Relaxed structures from a DFT study of Fe on Ga's site next to Mg on Ga's site in GaN (P63mc)

They can include metastable forms and reference structures, such as a clean host or a free molecule. Learned potentials proposed many of the starting structures, and made any amorphous part.

A periodic cell (FeGa148MgN150, charge -1, net moment 5 μB), relaxed in DD-r2SCAN (18.4% exact exchange):
300
Lattice="15.8551 0 0 -7.9275 13.7309 0 0 0 15.4707" pbc="T T T"
Fe -0.008 1.835 0.003
Ga 3.188 1.835 0.013
Ga 6.342 1.829 0.003
Ga 9.51 1.83 0.002
Ga 12.679 1.828 0.004
Ga -1.586 4.582 0.004
Ga 1.588 4.578 0.001
Ga 4.753 4.577 0.002
Ga 7.925 4.577 0.001
Ga 11.098 4.577 0.001
Ga -3.172 7.325 0.002
Ga 0 7.323 0
Ga 3.172 7.324 0.001
Ga 6.341 7.323 0.001
Ga 9.512 7.325 0.001
Ga -4.755 10.07 0.003
Ga -1.587 10.07 0.001
Ga 1.585 10.069 0
Ga 4.756 10.068 0.001
Ga 7.926 10.072 0.002
Ga -6.338 12.799 0.013
Ga -3.174 12.817 0
Ga -0.001 12.816 0.001
Ga 3.171 12.816 0
Ga 6.342 12.812 0.001
N 6.364 1.831 1.945
N 9.512 1.831 1.945
N 12.66 1.831 1.945
N -0.087 1.881 1.914
N 3.251 1.877 1.914
N -1.598 4.597 1.945
N 1.586 4.582 1.944
N 4.767 4.596 1.944
N 7.929 4.579 1.945
N 11.095 4.578 1.945
N -3.172 7.324 1.945
N 0 7.326 1.945
N 3.17 7.326 1.946
N 6.341 7.323 1.945
N 9.512 7.321 1.945
N -4.746 10.05 1.945
N -1.584 10.069 1.945
N 1.585 10.069 1.945
N 4.753 10.068 1.946
N 7.916 10.05 1.944
N -6.342 12.722 1.914
N -3.169 12.814 1.943
N 0.001 12.814 1.945
N 3.168 12.814 1.945
N 6.338 12.813 1.944
Mg 1.586 0.915 2.555
Ga 4.754 0.928 2.569
Ga 7.93 0.915 2.58
Ga 11.092 0.914 2.58
Ga 14.265 0.925 2.571
Ga -0.011 3.66 2.571
Ga 3.181 3.653 2.569
Ga 6.339 3.661 2.574
Ga 9.512 3.661 2.577
Ga 12.685 3.661 2.575
Ga -1.588 6.413 2.58
Ga 1.585 6.404 2.577
Ga 4.757 6.411 2.579
Ga 7.926 6.408 2.577
Ga 11.098 6.408 2.577
Ga -3.169 9.151 2.58
Ga 0 9.155 2.578
Ga 3.17 9.154 2.579
Ga 6.339 9.151 2.579
Ga 9.512 9.156 2.574
Ga -4.769 11.895 2.569
Ga -1.591 11.903 2.576
Ga 1.585 11.899 2.578
Ga 4.759 11.902 2.577
Ga 7.94 11.895 2.569
N 4.76 0.916 4.523
N 7.929 0.915 4.526
N 11.095 0.915 4.526
N 14.262 0.915 4.525
N -0.004 3.667 4.525
N 3.173 3.666 4.523
N 6.342 3.662 4.522
N 9.512 3.662 4.524
N 12.682 3.662 4.523
N -1.587 6.411 4.526
N 1.585 6.41 4.524
N 4.757 6.41 4.525
N 7.927 6.408 4.523
N 11.098 6.408 4.524
N -3.17 9.153 4.526
N 0 9.155 4.524
N 3.17 9.155 4.525
N 6.339 9.152 4.525
N 9.512 9.153 4.522
N -4.756 11.896 4.523
N -1.585 11.9 4.523
N 1.585 11.9 4.524
N 4.754 11.899 4.524
N 7.925 11.896 4.523
N 1.584 0.916 4.599
Ga -3.177 12.819 5.149
Ga 0.011 1.824 5.151
Ga 3.157 1.823 5.153
Ga 6.338 1.829 5.153
Ga 9.512 1.831 5.157
Ga 12.686 1.83 5.154
Ga -1.584 4.576 5.154
Ga 1.585 4.572 5.15
Ga 4.753 4.575 5.153
Ga 7.925 4.576 5.154
Ga 11.099 4.577 5.154
Ga -3.172 7.324 5.157
Ga 0 7.323 5.155
Ga 3.17 7.322 5.155
Ga 6.341 7.323 5.157
Ga 9.512 7.325 5.154
Ga -4.758 10.073 5.153
Ga -1.587 10.071 5.155
Ga 1.585 10.07 5.156
Ga 4.756 10.07 5.155
Ga 7.927 10.073 5.153
Ga -6.343 12.831 5.153
Ga -0.002 12.816 5.155
Ga 3.171 12.815 5.156
Ga 6.346 12.818 5.15
N -0.01 1.837 7.111
N 3.179 1.836 7.112
N 6.344 1.832 7.101
N 9.512 1.832 7.103
N 12.68 1.832 7.102
N -1.589 4.58 7.102
N 1.585 4.578 7.101
N 4.758 4.58 7.101
N 7.928 4.578 7.101
N 11.097 4.578 7.101
N -3.172 7.323 7.103
N -0.001 7.324 7.102
N 3.17 7.324 7.102
N 6.342 7.323 7.103
N 9.512 7.322 7.101
N -4.756 10.066 7.101
N -1.585 10.069 7.102
N 1.585 10.07 7.102
N 4.755 10.069 7.102
N 7.926 10.066 7.101
N -6.343 12.805 7.112
N -3.171 12.815 7.1
N 0 12.815 7.102
N 3.169 12.815 7.102
N 6.34 12.815 7.101
Ga 1.584 0.916 7.716
Ga 4.756 0.917 7.733
Ga 7.926 0.916 7.733
Ga 11.098 0.916 7.734
Ga 14.269 0.917 7.734
Ga -0.002 3.661 7.734
Ga 3.172 3.661 7.733
Ga 6.341 3.661 7.732
Ga 9.512 3.662 7.734
Ga 12.683 3.662 7.732
Ga -1.586 6.408 7.734
Ga 1.585 6.406 7.732
Ga 4.756 6.407 7.733
Ga 7.927 6.408 7.734
Ga 11.097 6.408 7.734
Ga -3.172 9.154 7.733
Ga -0.001 9.154 7.735
Ga 3.17 9.154 7.734
Ga 6.342 9.154 7.733
Ga 9.512 9.155 7.732
Ga -4.758 11.9 7.733
Ga -1.588 11.901 7.732
Ga 1.585 11.9 7.735
Ga 4.757 11.901 7.732
Ga 7.928 11.899 7.733
N 1.585 0.916 9.672
N 4.759 0.915 9.679
N 7.928 0.915 9.679
N 11.097 0.915 9.679
N 14.267 0.915 9.681
N -0.001 3.664 9.681
N 3.171 3.664 9.679
N 6.342 3.662 9.678
N 9.512 3.662 9.68
N 12.682 3.662 9.678
N -1.586 6.409 9.679
N 1.585 6.41 9.678
N 4.756 6.409 9.679
N 7.927 6.408 9.679
N 11.098 6.408 9.68
N -3.171 9.153 9.679
N 0 9.154 9.68
N 3.17 9.154 9.68
N 6.341 9.153 9.679
N 9.512 9.153 9.678
N -4.755 11.898 9.679
N -1.585 11.899 9.678
N 1.585 11.9 9.68
N 4.754 11.899 9.678
N 7.925 11.898 9.679
Ga 0.002 1.829 10.311
Ga 3.169 1.83 10.307
Ga 6.341 1.831 10.312
Ga 9.512 1.831 10.313
Ga 12.683 1.831 10.311
Ga -1.587 4.577 10.311
Ga 1.586 4.578 10.31
Ga 4.756 4.577 10.312
Ga 7.926 4.577 10.314
Ga 11.098 4.577 10.314
Ga -3.172 7.323 10.313
Ga 0 7.323 10.313
Ga 3.17 7.323 10.313
Ga 6.341 7.323 10.313
Ga 9.512 7.324 10.314
Ga -4.757 10.07 10.312
Ga -1.586 10.07 10.313
Ga 1.585 10.069 10.314
Ga 4.756 10.07 10.313
Ga 7.927 10.069 10.312
Ga -6.343 12.818 10.307
Ga -3.171 12.815 10.311
Ga -0.001 12.816 10.313
Ga 3.171 12.816 10.313
Ga 6.341 12.815 10.31
N 0.001 1.83 12.257
N 3.172 1.831 12.251
N 6.344 1.832 12.254
N 9.512 1.831 12.257
N 12.68 1.833 12.253
N -1.59 4.579 12.253
N 1.587 4.58 12.251
N 4.758 4.578 12.255
N 7.927 4.577 12.258
N 11.097 4.577 12.258
N -3.172 7.323 12.257
N -0.001 7.323 12.258
N 3.171 7.324 12.257
N 6.342 7.323 12.257
N 9.512 7.323 12.258
N -4.757 10.066 12.254
N -1.586 10.069 12.257
N 1.585 10.069 12.258
N 4.756 10.069 12.257
N 7.927 10.067 12.255
N -6.342 12.814 12.251
N -3.17 12.814 12.252
N 0 12.815 12.257
N 3.17 12.815 12.258
N 6.339 12.812 12.251
Ga 1.59 0.912 12.901
Ga 4.756 0.915 12.889
Ga 7.926 0.916 12.892
Ga 11.098 0.916 12.893
Ga 14.266 0.913 12.887
Ga 0 3.666 12.887
Ga 3.17 3.661 12.889
Ga 6.34 3.661 12.893
Ga 9.512 3.661 12.893
Ga 12.684 3.661 12.893
Ga -1.586 6.407 12.893
Ga 1.585 6.406 12.894
Ga 4.756 6.407 12.892
Ga 7.927 6.408 12.893
Ga 11.098 6.408 12.893
Ga -3.172 9.154 12.892
Ga -0.001 9.154 12.893
Ga 3.171 9.154 12.893
Ga 6.342 9.154 12.892
Ga 9.513 9.155 12.893
Ga -4.757 11.9 12.889
Ga -1.587 11.901 12.893
Ga 1.585 11.901 12.893
Ga 4.757 11.9 12.894
Ga 7.927 11.901 12.889
N 1.612 0.9 14.836
N 4.77 0.912 14.824
N 7.929 0.915 14.835
N 11.09 0.915 14.835
N 14.238 0.899 14.819
N -0.002 3.696 14.819
N 3.172 3.67 14.824
N 6.342 3.662 14.836
N 9.512 3.662 14.837
N 12.682 3.662 14.837
N -1.589 6.415 14.835
N 1.588 6.415 14.836
N 4.757 6.41 14.835
N 7.927 6.408 14.837
N 11.097 6.408 14.837
N -3.17 9.152 14.835
N 0 9.154 14.837
N 3.17 9.154 14.836
N 6.34 9.152 14.835
N 9.512 9.153 14.836
N -4.747 11.89 14.824
N -1.583 11.899 14.836
N 1.585 11.9 14.837
N 4.751 11.894 14.836
N 7.921 11.895 14.824

A periodic cell (FeGa148MgN150, net moment 4 μB), relaxed in r2SCAN:
300
Lattice="15.919 0 0 -7.9595 13.7863 0 0 0 15.5531" pbc="T T T"
Fe -0.001 1.841 0.009
Ga 6.373 1.841 0.002
Ga 9.545 1.841 0.002
Ga 3.21 1.855 0.012
Ga 12.708 1.855 0.012
Ga -1.623 4.599 0.008
Ga 1.622 4.599 0.008
Ga 4.784 4.6 0.003
Ga 7.959 4.598 0.001
Ga 11.134 4.6 0.003
Ga -0.001 7.347 0
Ga -3.184 7.352 0.002
Ga 3.183 7.352 0.002
Ga 6.367 7.356 0.001
Ga 9.55 7.356 0.001
Ga -4.775 10.11 0.003
Ga -1.591 10.108 0.001
Ga 1.589 10.108 0.001
Ga 4.774 10.11 0.003
Ga 7.959 10.112 0.004
Ga -6.368 12.865 0.017
Ga -3.18 12.868 0.005
Ga -0.001 12.866 0.001
Ga 3.178 12.868 0.005
Ga 6.367 12.865 0.017
N -0.001 1.669 1.847
N -1.667 4.626 1.915
N 1.666 4.626 1.915
N -0.001 7.348 1.949
N 3.19 1.835 1.958
N 6.37 1.836 1.954
N 9.547 1.836 1.954
N 12.728 1.835 1.958
N 4.797 4.594 1.952
N 7.959 4.596 1.953
N 11.121 4.594 1.952
N -3.192 7.364 1.95
N 3.191 7.364 1.95
N 6.369 7.354 1.953
N 9.549 7.354 1.953
N -4.775 10.106 1.953
N -1.591 10.109 1.953
N 1.59 10.109 1.953
N 4.773 10.106 1.953
N 7.959 10.106 1.955
N -6.356 12.839 1.959
N 6.354 12.839 1.959
N -3.181 12.865 1.956
N -0.001 12.866 1.954
N 3.179 12.865 1.956
Ga 1.618 0.885 2.593
Ga 4.782 0.917 2.598
Ga 7.959 0.916 2.595
Ga 11.135 0.917 2.598
Ga 14.3 0.885 2.593
Mg -0.001 3.673 2.552
Ga 3.187 3.691 2.588
Ga 6.373 3.676 2.595
Ga 9.545 3.676 2.595
Ga 12.73 3.691 2.588
Ga -1.601 6.418 2.58
Ga 1.6 6.418 2.58
Ga 4.775 6.432 2.589
Ga 7.959 6.433 2.592
Ga 11.143 6.432 2.589
Ga -3.182 9.188 2.594
Ga -0.001 9.18 2.591
Ga 3.181 9.188 2.594
Ga 6.365 9.188 2.594
Ga 9.552 9.188 2.594
Ga -4.763 11.934 2.6
Ga -1.589 11.944 2.595
Ga 1.587 11.944 2.595
Ga 4.761 11.934 2.6
Ga 7.959 11.939 2.6
N 1.591 0.913 4.541
N 4.777 0.916 4.549
N 7.959 0.916 4.547
N 11.141 0.916 4.549
N 14.327 0.913 4.541
N 3.188 3.674 4.545
N 6.369 3.674 4.548
N 9.548 3.674 4.548
N 12.73 3.674 4.545
N -1.594 6.428 4.54
N 1.593 6.428 4.54
N 4.776 6.432 4.543
N 7.959 6.433 4.546
N 11.142 6.432 4.543
N -3.184 9.189 4.547
N -0.001 9.187 4.544
N 3.183 9.189 4.547
N 6.367 9.19 4.547
N 9.551 9.19 4.547
N -1.592 11.945 4.547
N 1.59 11.945 4.547
N 7.959 11.945 4.55
N -0.001 3.657 4.597
N -4.774 11.944 4.551
N 4.772 11.944 4.551
Ga -0.001 1.846 5.193
Ga 3.183 1.841 5.18
Ga 6.368 1.838 5.186
Ga 9.55 1.838 5.186
Ga 12.734 1.841 5.18
Ga -1.578 4.581 5.177
Ga 1.577 4.581 5.177
Ga 4.774 4.594 5.182
Ga 7.959 4.595 5.185
Ga 11.144 4.594 5.182
Ga -3.18 7.346 5.18
Ga -0.001 7.343 5.175
Ga 3.179 7.346 5.18
Ga 6.366 7.35 5.183
Ga 9.552 7.35 5.183
Ga -4.774 10.105 5.188
Ga -1.591 10.105 5.184
Ga 1.59 10.105 5.184
Ga 4.773 10.105 5.188
Ga 7.959 10.106 5.188
Ga -6.367 12.863 5.188
Ga -3.182 12.865 5.188
Ga -0.001 12.865 5.186
Ga 3.181 12.865 5.188
Ga 6.366 12.863 5.188
N 3.182 1.836 7.136
N 6.367 1.837 7.139
N 9.55 1.837 7.139
N 12.735 1.836 7.136
N -1.599 4.596 7.143
N 1.597 4.596 7.143
N 4.777 4.595 7.137
N 7.959 4.596 7.139
N 11.14 4.595 7.137
N -3.186 7.353 7.135
N -0.001 7.351 7.133
N 3.184 7.353 7.135
N 6.367 7.354 7.138
N 9.55 7.354 7.138
N -4.777 10.11 7.141
N -1.593 10.109 7.138
N 1.591 10.109 7.138
N 4.775 10.11 7.141
N 7.959 10.111 7.142
N -6.367 12.865 7.141
N -3.184 12.866 7.141
N -0.001 12.866 7.139
N 3.183 12.866 7.141
N 6.366 12.865 7.141
N -0.001 1.825 7.152
Ga 1.593 0.917 7.779
Ga 4.775 0.919 7.775
Ga 7.959 0.918 7.777
Ga 11.143 0.919 7.775
Ga 14.325 0.917 7.779
Ga -0.001 3.676 7.761
Ga 3.184 3.677 7.773
Ga 6.367 3.677 7.775
Ga 9.55 3.677 7.775
Ga 12.734 3.677 7.773
Ga -1.593 6.432 7.771
Ga 1.592 6.432 7.771
Ga 4.775 6.434 7.773
Ga 7.959 6.434 7.776
Ga 11.143 6.434 7.773
Ga -3.184 9.189 7.775
Ga -0.001 9.187 7.772
Ga 3.182 9.189 7.775
Ga 6.367 9.19 7.778
Ga 9.551 9.19 7.778
Ga -4.776 11.947 7.779
Ga -1.592 11.946 7.777
Ga 1.59 11.946 7.777
Ga 4.774 11.947 7.779
Ga 7.959 11.949 7.78
N 1.594 0.92 9.735
N 4.776 0.92 9.731
N 7.959 0.919 9.731
N 11.142 0.92 9.731
N 14.324 0.92 9.735
N -0.001 3.678 9.725
N 3.186 3.676 9.73
N 6.368 3.677 9.729
N 9.549 3.677 9.729
N 12.731 3.676 9.73
N -1.594 6.437 9.727
N 1.592 6.437 9.727
N 4.776 6.436 9.727
N 7.959 6.436 9.73
N 11.141 6.436 9.727
N -3.185 9.193 9.729
N -0.001 9.193 9.726
N 3.184 9.193 9.729
N 6.368 9.194 9.732
N 9.55 9.194 9.732
N -1.593 11.949 9.731
N 1.591 11.949 9.731
N -4.778 11.951 9.735
N 4.777 11.951 9.735
N 7.959 11.953 9.738
Ga -0.001 1.842 10.357
Ga 3.186 1.84 10.367
Ga 6.368 1.84 10.367
Ga 9.55 1.84 10.367
Ga 12.732 1.84 10.367
Ga -1.594 4.598 10.357
Ga 1.593 4.598 10.357
Ga 4.778 4.598 10.364
Ga 7.959 4.598 10.367
Ga 11.14 4.598 10.364
Ga -3.186 7.354 10.365
Ga -0.001 7.354 10.362
Ga 3.184 7.354 10.365
Ga 6.367 7.355 10.368
Ga 9.55 7.355 10.368
Ga -4.776 10.111 10.369
Ga -1.592 10.11 10.367
Ga 1.591 10.11 10.367
Ga 4.775 10.111 10.369
Ga 7.959 10.112 10.371
Ga -6.367 12.872 10.374
Ga -3.183 12.868 10.369
Ga -0.001 12.868 10.369
Ga 3.182 12.868 10.369
Ga 6.366 12.872 10.374
N -0.001 1.845 12.318
N 3.184 1.84 12.324
N 6.367 1.84 12.321
N 9.55 1.84 12.321
N 12.733 1.84 12.324
N -1.597 4.598 12.314
N 1.595 4.598 12.314
N 4.779 4.6 12.317
N 7.959 4.599 12.32
N 11.138 4.6 12.317
N -3.187 7.356 12.318
N -0.001 7.355 12.313
N 3.186 7.356 12.318
N 6.368 7.358 12.322
N 9.55 7.358 12.322
N -4.778 10.116 12.324
N -1.592 10.111 12.321
N 1.591 10.111 12.321
N 4.776 10.116 12.324
N 7.959 10.119 12.326
N -6.369 12.88 12.337
N -3.184 12.87 12.323
N -0.001 12.868 12.322
N 3.182 12.87 12.323
N 6.367 12.88 12.337
Ga -0.001 3.689 12.936
Ga 1.591 0.936 12.956
Ga 4.778 0.921 12.961
Ga 7.959 0.92 12.96
Ga 11.139 0.921 12.961
Ga 14.327 0.936 12.956
Ga 3.19 3.682 12.953
Ga 6.369 3.679 12.959
Ga 9.549 3.679 12.959
Ga 12.728 3.682 12.953
Ga -1.593 6.439 12.951
Ga 1.592 6.439 12.951
Ga 4.776 6.437 12.959
Ga 7.959 6.437 12.961
Ga 11.141 6.437 12.959
Ga -3.184 9.193 12.959
Ga -0.001 9.191 12.959
Ga 3.183 9.193 12.959
Ga 6.367 9.195 12.962
Ga 9.551 9.195 12.962
Ga -1.592 11.948 12.961
Ga 1.59 11.948 12.961
Ga -4.774 11.953 12.963
Ga 4.773 11.953 12.963
Ga 7.959 11.954 12.968
N 1.594 0.948 14.939
N 4.781 0.918 14.915
N 7.959 0.917 14.913
N 11.137 0.918 14.915
N 14.324 0.948 14.939
N -0.001 3.644 14.895
N 3.199 3.675 14.899
N 6.371 3.677 14.911
N 9.547 3.677 14.911
N 12.719 3.675 14.899
N -1.59 6.432 14.898
N 1.589 6.432 14.898
N 4.776 6.437 14.912
N 7.959 6.437 14.913
N 11.141 6.437 14.912
N -3.185 9.193 14.912
N -0.001 9.188 14.912
N 3.183 9.193 14.912
N 6.368 9.197 14.915
N 9.55 9.197 14.915
N -1.593 11.947 14.914
N 1.591 11.947 14.914
N -4.778 11.957 14.917
N 4.777 11.957 14.917
N 7.959 11.96 14.921

A periodic cell (FeGa148MgN150, charge -1, net moment 5 μB), relaxed in r2SCAN:
300
Lattice="15.919 0 0 -7.9595 13.7863 0 0 0 15.5531" pbc="T T T"
Fe -0.01 1.843 0.005
Ga 3.198 1.843 0.015
Ga 6.367 1.836 0.004
Ga 9.548 1.838 0.002
Ga 12.732 1.836 0.005
Ga -1.593 4.599 0.005
Ga 1.593 4.595 0.002
Ga 4.772 4.595 0.003
Ga 7.957 4.595 0.002
Ga 11.142 4.595 0.002
Ga -3.186 7.355 0.002
Ga -0.001 7.352 0.001
Ga 3.184 7.353 0.002
Ga 6.366 7.353 0.002
Ga 9.55 7.354 0.002
Ga -4.775 10.111 0.004
Ga -1.594 10.111 0.001
Ga 1.591 10.11 0.001
Ga 4.775 10.109 0.002
Ga 7.957 10.113 0.003
Ga -6.365 12.851 0.015
Ga -3.188 12.869 0
Ga -0.002 12.867 0.001
Ga 3.184 12.868 0.001
Ga 6.369 12.865 0.002
N -0.088 1.888 1.92
N 3.262 1.884 1.925
N -6.369 12.776 1.925
N 6.388 1.839 1.954
N 9.549 1.839 1.954
N 12.711 1.839 1.955
N -1.605 4.616 1.955
N 1.591 4.599 1.954
N 4.785 4.615 1.953
N 7.96 4.597 1.954
N 11.14 4.597 1.954
N -3.186 7.353 1.954
N -0.001 7.356 1.955
N 3.182 7.356 1.955
N 6.366 7.353 1.954
N 9.55 7.35 1.954
N -4.766 10.091 1.954
N -1.591 10.109 1.955
N 1.591 10.11 1.954
N 4.772 10.109 1.955
N 7.947 10.091 1.953
N -3.183 12.866 1.952
N 0.001 12.866 1.955
N 3.181 12.865 1.955
N 6.363 12.865 1.954
Mg 1.59 0.919 2.566
Ga 4.772 0.933 2.583
Ga 7.962 0.919 2.594
Ga 11.137 0.918 2.594
Ga 14.322 0.929 2.585
Ga -0.012 3.675 2.585
Ga 3.194 3.667 2.583
Ga 6.364 3.675 2.588
Ga 9.55 3.676 2.592
Ga 12.735 3.676 2.589
Ga -1.595 6.439 2.594
Ga 1.591 6.43 2.592
Ga 4.776 6.437 2.594
Ga 7.958 6.434 2.592
Ga 11.142 6.434 2.592
Ga -3.183 9.188 2.594
Ga -0.001 9.192 2.593
Ga 3.182 9.191 2.593
Ga 6.364 9.188 2.594
Ga 9.55 9.193 2.588
Ga -4.79 11.944 2.583
Ga 1.59 11.948 2.593
Ga 4.778 11.95 2.592
Ga 7.972 11.943 2.583
Ga -1.598 11.951 2.591
N 4.778 0.92 4.546
N 7.96 0.919 4.549
N 11.139 0.919 4.549
N 14.32 0.919 4.547
N -0.004 3.682 4.547
N 3.185 3.68 4.546
N 6.367 3.677 4.545
N 9.55 3.677 4.547
N 12.733 3.677 4.546
N -1.594 6.437 4.549
N 1.591 6.436 4.547
N 4.775 6.436 4.548
N 7.958 6.434 4.546
N 11.142 6.434 4.547
N -3.184 9.19 4.549
N -0.001 9.192 4.547
N 3.182 9.192 4.547
N 6.365 9.189 4.548
N 9.55 9.19 4.545
N -4.776 11.945 4.546
N -1.592 11.948 4.546
N 1.59 11.948 4.547
N 4.773 11.947 4.547
N 7.956 11.944 4.546
N 1.589 0.92 4.618
Ga 0.012 1.831 5.18
Ga 3.168 1.83 5.181
Ga 6.362 1.837 5.181
Ga 9.549 1.838 5.185
Ga 12.736 1.837 5.182
Ga -1.591 4.594 5.182
Ga 1.591 4.59 5.178
Ga 4.771 4.593 5.181
Ga 7.957 4.595 5.183
Ga 11.143 4.595 5.183
Ga -3.185 7.354 5.185
Ga -0.001 7.352 5.184
Ga 3.182 7.352 5.184
Ga 6.366 7.353 5.185
Ga 9.55 7.355 5.183
Ga -4.778 10.115 5.181
Ga -1.594 10.112 5.183
Ga 1.59 10.11 5.184
Ga 4.775 10.111 5.184
Ga 7.959 10.114 5.181
Ga -6.369 12.884 5.181
Ga -3.191 12.871 5.177
Ga -0.003 12.867 5.183
Ga 3.183 12.867 5.184
Ga 6.371 12.869 5.178
N -0.011 1.844 7.148
N 3.191 1.844 7.149
N 6.369 1.839 7.138
N 9.55 1.839 7.139
N 12.731 1.839 7.139
N -1.595 4.598 7.139
N 1.591 4.596 7.138
N 4.776 4.598 7.138
N 7.959 4.596 7.138
N 11.141 4.596 7.138
N -3.186 7.353 7.139
N -0.001 7.354 7.138
N 3.182 7.354 7.138
N 6.367 7.353 7.139
N 9.55 7.352 7.138
N -4.776 10.107 7.138
N -1.593 10.11 7.138
N 1.59 10.11 7.139
N 4.774 10.11 7.138
N 7.957 10.107 7.138
N -6.369 12.857 7.149
N -3.185 12.867 7.137
N -0.001 12.867 7.138
N 3.182 12.867 7.138
N 6.366 12.867 7.138
Ga 1.59 0.92 7.76
Ga 4.774 0.92 7.775
Ga 7.958 0.92 7.775
Ga 11.142 0.919 7.776
Ga 14.326 0.921 7.776
Ga -0.002 3.676 7.776
Ga 3.184 3.676 7.775
Ga 6.366 3.676 7.774
Ga 9.55 3.677 7.776
Ga 12.734 3.677 7.774
Ga -1.593 6.434 7.776
Ga 1.591 6.432 7.774
Ga 4.774 6.433 7.775
Ga 7.958 6.434 7.776
Ga 11.142 6.434 7.776
Ga -3.186 9.191 7.775
Ga -0.002 9.191 7.777
Ga 3.183 9.191 7.776
Ga 6.367 9.191 7.775
Ga 9.55 9.192 7.774
Ga -4.778 11.948 7.775
Ga -1.595 11.949 7.774
Ga 1.59 11.949 7.777
Ga 4.776 11.949 7.774
Ga 7.959 11.948 7.775
N 1.591 0.919 9.723
N 4.777 0.918 9.73
N 7.959 0.919 9.729
N 11.141 0.919 9.729
N 14.324 0.919 9.731
N -0.002 3.679 9.731
N 3.183 3.679 9.73
N 6.367 3.677 9.728
N 9.55 3.677 9.73
N 12.733 3.677 9.728
N -1.593 6.435 9.729
N 1.591 6.436 9.728
N 4.775 6.435 9.729
N 7.958 6.434 9.73
N 11.142 6.434 9.73
N -3.184 9.191 9.729
N -0.001 9.191 9.73
N 3.182 9.191 9.73
N 6.366 9.19 9.729
N 9.55 9.19 9.728
N -4.775 11.947 9.73
N -1.592 11.947 9.728
N 1.591 11.948 9.73
N 4.773 11.947 9.728
N 7.957 11.946 9.73
Ga 0.002 1.837 10.367
Ga 3.18 1.837 10.364
Ga 6.366 1.838 10.368
Ga 9.55 1.838 10.369
Ga 12.734 1.839 10.367
Ga -1.594 4.595 10.367
Ga 1.591 4.596 10.366
Ga 4.774 4.595 10.368
Ga 7.958 4.595 10.369
Ga 11.142 4.595 10.37
Ga -3.185 7.353 10.369
Ga -0.001 7.352 10.369
Ga 3.182 7.352 10.369
Ga 6.366 7.353 10.369
Ga 9.55 7.353 10.369
Ga -4.777 10.11 10.368
Ga -1.593 10.111 10.369
Ga 1.591 10.11 10.37
Ga 4.775 10.111 10.369
Ga 7.958 10.11 10.368
Ga -6.369 12.87 10.364
Ga -3.185 12.867 10.367
Ga -0.002 12.867 10.369
Ga 3.183 12.867 10.369
Ga 6.366 12.867 10.366
N 0 1.838 12.32
N 3.184 1.839 12.316
N 6.369 1.84 12.319
N 9.55 1.839 12.321
N 12.731 1.84 12.318
N -1.597 4.597 12.318
N 1.592 4.598 12.316
N 4.777 4.597 12.319
N 7.959 4.596 12.322
N 11.141 4.596 12.322
N -3.185 7.353 12.321
N -0.001 7.353 12.322
N 3.183 7.353 12.321
N 6.367 7.353 12.321
N 9.55 7.353 12.322
N -4.777 10.107 12.319
N -1.593 10.11 12.321
N 1.591 10.11 12.322
N 4.774 10.11 12.321
N 7.958 10.107 12.319
N -6.369 12.866 12.316
N -3.183 12.866 12.317
N -0.001 12.867 12.321
N 3.183 12.867 12.322
N 6.365 12.865 12.316
Ga 1.595 0.917 12.974
Ga 4.774 0.919 12.959
Ga 7.958 0.92 12.962
Ga 11.143 0.92 12.963
Ga 14.324 0.917 12.958
Ga 0 3.679 12.958
Ga 3.182 3.676 12.959
Ga 6.365 3.676 12.963
Ga 9.55 3.676 12.962
Ga 12.735 3.676 12.963
Ga -1.593 6.433 12.963
Ga 1.591 6.432 12.963
Ga 4.774 6.433 12.962
Ga 7.958 6.434 12.962
Ga 11.142 6.434 12.962
Ga -3.186 9.191 12.962
Ga -0.002 9.191 12.963
Ga 3.183 9.191 12.962
Ga 6.367 9.191 12.962
Ga 9.55 9.192 12.963
Ga -4.777 11.948 12.959
Ga -1.594 11.949 12.963
Ga 1.591 11.949 12.962
Ga 4.776 11.949 12.963
Ga 7.958 11.949 12.959
N 1.615 0.905 14.917
N 4.788 0.916 14.902
N 7.961 0.918 14.913
N 11.135 0.919 14.913
N 14.298 0.904 14.899
N -0.002 3.708 14.899
N 3.184 3.684 14.902
N 6.367 3.677 14.914
N 9.55 3.677 14.915
N 12.733 3.677 14.915
N -1.596 6.44 14.913
N 1.593 6.44 14.915
N 4.775 6.436 14.913
N 7.958 6.434 14.914
N 11.141 6.434 14.915
N -3.183 9.189 14.913
N -0.001 9.191 14.915
N 3.182 9.191 14.914
N 6.365 9.189 14.913
N 9.55 9.19 14.914
N -4.767 11.938 14.902
N -1.591 11.947 14.914
N 1.591 11.948 14.915
N 4.771 11.943 14.914
N 7.952 11.943 14.902
